First-principles data

| crystal | symmetry | system | method | remark | result |
|---|---|---|---|---|---|
| am-InGaZnO4 | - | In atom (neighbours O at 2.08, 2.14, 2.21, 2.26 and 2.28 Å; H at 1.89 Å; nearest metal Zn at 3.02 Å; 1.89 Å from the defect) at an O vacancy holding two H (charge 0; as two H on metals; the missing O was bonded to 3 In and 1 Zn; nearest metals Zn at 1.9 Å, In at 2.2 Å, In at 2.2 Å, In at 2.3 Å and Zn at 3.0 Å) | r2SCAN | such values missed their lab check, which had only other elements; a learned potential made the glass | indium-115 quadrupolar coupling C_Q 219 MHz; EFG tensor asymmetry 0.07 |
| Ir(CH3)(CO)3* → Ir(CO)3* + CH3* on Al/Ir-terminated IrAl(110) | - | - | r²SCAN+rVV10//rev-vdW-DF2 | the same calculation in rev-vdW-DF2 missed its lab check | intrinsic activation energy of the surface step, from the adsorbed reactant 1.10 eV |
| InP (F-43m) with Te replacing 3.12% of the P atoms (6.1×10²⁰ cm⁻³) | - | ordered neutral dopants, r2SCAN+rVV10 lattice parameters of the pristine host, spin-orbit coupling neglected | HSE06 on r²SCAN geometries | this method missed its lab check | Burstein–Moss shift ΔE_BM (undoped host, rigid bands, same electron concentration) 1.084 eV; rigid-band conductivity effective mass of the pure host at the same free-electron density 0.268 m0; unscreened ħω_p (undoped host, rigid bands, same electron concentration) 1.78 eV |
| bare copper(111) | - | MoO2Cl2 adsorbed on a full inhibitor layer of acetic acid (bound by AcOH → C2H3O2* + ½ H2; 6.7 per nm²), 1.48 nm² supercell | optB88-vdW//r²SCAN+rVV10 | not checked against measurements | molecular adsorption energy, E(surface + molecule) − E(surface) − E(molecule) -0.57 eV |
| alpha-cristobalite SiO2 (101) surface carrying 4.9 × 10¹⁴ single silanols/cm² | - | band of the rock of CH3 bonded to N (the 3rd highest in wavenumber of 5 such; 2 modes per cell) at the reacting site after the step O-H* + SiMe2(NMe2)2 → O-SiMe(NMe2)2* + CH4, cell area 1.6 nm² | PBEsol | not checked against measurements; the product may have lower forms | IR intensity per cell with the field normal to the surface 1.4 km/mol |
| reaction Mo((CH3)3CN)2(N(CH3)2)2* → Mo(CH3C(CH2)(CH3)N)((CH3)3CN)(N(CH3)2)2* + H* on Mo(110) precovered with 4.6 NH per nm² | - | surface cell area 1.75 nm² | RPBE//rev-vdW-DF2 | the reactant is unbound in this method, so this means little | intrinsic activation energy of the surface step, from the adsorbed reactant 0.90 eV |
| reaction Ti(CH3CH(CH3)O)4* → Ti(CH3CH(CH3)O)3* + CH3CH(CH3)O* on N/Ti-terminated TiN(100) | - | - | rev-vdW-DF2 | this method missed its lab check | intrinsic activation energy of the surface step, from the adsorbed reactant 1.59 eV; E_a,app (from the gas-phase reactant) -2.32 eV |
| gas-phase reaction SiCl(CH3)3 + cyclo[OSiH2OSiH2] → Si(CH3)3(OSiH2OSiH2Cl) | - | second reactant: a molecular model of a siloxane ring of two Si; surface modeled: silica | ωB97X-D3(BJ) | - | Hirshfeld charge on the less positive Si at the reaction site in the product 0.43 e; Hirshfeld charge on the more positive Si at the reaction site in the product 0.45 e |
| bare Ru(0001) slab | - | one impact of a neutral 15 eV Ar atom, incident perpendicular to a 0 K slab, targeted 0.1 Å from the middle of the widest opening between the top atoms, undeflected path passing 1.46 Å from one top Ru atom and 1.58 Å from another, depths positive below and negative above the uppermost host atom | r²SCAN molecular dynamics | one trajectory, not a mean | E_kin of the slab at 177.7 fs 6.92 eV |
| wurtzite AlN with Ca on 16.7% of the cation sites and Si on 16.7% of the cation sites | - | (0001) film at -2% biaxial strain, one quasi-random Al32Ca8Si8N48 cell, single domain | r²SCAN+rVV10 | not checked against measurements; functionals disagree widely | piezoelectric stress constant e33 0.64 C/m2 |
| gas-phase reaction Sc(dmamp)3 → Sc(dmamp)2 + dmamp | - | dmamp: 1-dimethylamino-2-methyl-2-propoxo | ωB97M(2)//PBE0-D3(BJ) | not checked against measurements; the functionals disagree widely | ΔH_diss(298 K) of the bond 541.0 kJ mol⁻¹ |
| bare W(110) | - | reaction SiH3(NSi2H6) → SiH2(NSi2H6)* + H*, 1.13 nm² cell, gas at 10 Pa | transition-state theory on optB88-vdW//r²SCAN+rVV10 | r2SCAN+rVV10 missed its lab check on sticking probabilities | lg(k_rev/s⁻¹), T = 250 °C 9.6; log10 of the reactive sticking coefficient at 250 °C 0.0 |
| antimony-doped ZrO2 in the polar Pca2_1 phase, Sb on 6.25% of cation sites with compensating V_O on 1.56% of O sites | - | cell relaxed to zero stress, single Zr30Sb2O63 SQS, all units switched together via the tetragonal structure | r²SCAN+rVV10 | not checked against measurements | energy barrier to polarisation reversal, ΔE_b 41.1 meV per formula unit; ΔE between final and initial polarization states, E_final − E_initial, with dopants kept on their original sites 34.0 meV per formula unit; spontaneous polarization P_s (half the switched charge along c) 45.0 μC cm⁻² |
| AlH3I* -> AlH2I* + H* on γ-TiAl(110) with Al termination | - | - | harmonic transition-state theory on rev-vdW-DF2 | this method missed its lab check on barriers; a bond is so stretched that an adsorbate may be little more than its pieces | log10 of the rate constant of the forward reaction in s⁻¹ at 200 °C 12.3; log10 of the rate constant of the forward reaction in s⁻¹ at 300 °C 12.4; log10 of the rate constant of the forward reaction in s⁻¹ at 400 °C 12.5; log10 k_b (s⁻¹ per site, unit coverages) at 300 °C 9.9 |
| wurtzite AlN with Gd on 33.3% of the cation sites | - | (0001) film at +3% biaxial strain, one quasi-random Al32Gd16N48 cell, lowest unconstrained path found for polarization reversal in 48 formula units | r2SCAN | not checked against measurements | energy barrier to polarisation reversal, ΔE_b 27.9 meV per formula unit |
| electron-induced heterolytic cleavage RhBr(CO) → Rh(CO)⁺ + Br⁻ in the gas phase | - | - | PBE0-D3(BJ)//ωB97X-D3(BJ) | not checked against measurements | E_th (thermochemical, 0 K) 7.43 eV |
| a-In–Ga–Zn–O with cation ratio In:Ga:Zn = 1:4:1 | - | In atom (with a share of the trapped electrons; neighbours O at 2.03, 2.21, 2.52 and 2.55 Å; nearest metal Ga at 2.59 Å; 2.82 Å from the defect) at an O vacancy holding one H (charge -1; as H on metal; the missing O was bonded to 3 Ga; nearest metals Ga at 1.8 Å, Ga at 2.0 Å, Ga at 2.3 Å, In at 2.8 Å and Ga at 2.9 Å) | r²SCAN ΔSCF | not checked against measurements; a learned potential made the glass; metals trap two of the electrons, and in HSE06 such forms are almost never as stable as charge +1; includes a lasting rearrangement of the glass; without the cell's charged background, about 0.2 eV higher per unit of positive charge | In 3d chemical shift in binding energy, referenced to the average of all In sites in the defect-free film 0.08 eV |
| zinc-blende ZnSe | No. 216 | Ni(Zn), N↑ − N↓ equivalent to 2 μB at q = 0 and 1 μB at q = -1 | DD-r²SCAN | such barriers missed their lab check, and real ones can be far lower | electron capture barrier E_b (classical, CCD, initial charge state q = 0) 0.25 eV; electron capture barrier from Marcus theory (initial charge state 0) 0.22 eV |
| P-4m2 phase of Si3Ge in which aluminum substitutes for 12.5% of the germanium atoms (1.5×10²¹ dopants per cm³) | - | ordered alloy, neutral dopants in a periodic supercell, undoped r2SCAN lattice parameters | r2SCAN | not checked against measurements | (E_VBM − E_F)_SOC − (E_VBM − E_F)_noSOC for the rigid-band pristine host with the same number of holes 0.037 eV |
| h-BN | No. 194 | Cl(N) | r²SCAN+rVV10 with HSE06 band edges | an unsure finite-size correction; a charge may not be stable; the host's gap may be too narrow | (2+/+) charge transition level above the VBM 1.91 eV; (2+/+) charge transition level below the CBM 3.60 eV |
| CH3CCHCCH* → CH3CCHC* + CH* on Ni/Si-terminated NiSi(111) | - | - | RPBE//rev-vdW-DF2 | not checked against measurements | ΔE of reaction with adsorbates at infinite separation 0.21 eV |
| C2H2* → 2 CH* on Hf/N-terminated HfN(100) | - | - | optB88-vdW//rev-vdW-DF2 | not checked against measurements; the program warned about an electronic state | ΔE of reaction with adsorbates at infinite separation 1.70 eV |
| TiO2:Al (rutile, 2 Al_Ti + 1 V_O in 16 f.u.) | - | most stable structure found, P1 symmetry, (110) film epitaxially constrained to SnO2, axes referred to ideal rutile with a ≤ b | r²SCAN+rVV10 | not checked against measurements; the rutile cell can't hold a distortion that may lower it; for one orientation of the dopants; undoped rutile TiO2 comes out much too soft; includes local shifts around the defects | mean polar off-centring of titanium along the a axis 0.042 angstrom; avg. Ti polar shift ∥ b 0.025 angstrom; average polar shift of Ti in the c direction 0.027 angstrom |
| zinc blende Al0.67Sc0.33N with La on 12.5% of the cation sites | - | stress-free, one quasi-random Al26Sc16La6N48 cell | r2SCAN | not checked against measurements | energy relative to the wurtzite phase 119.5 meV per formula unit |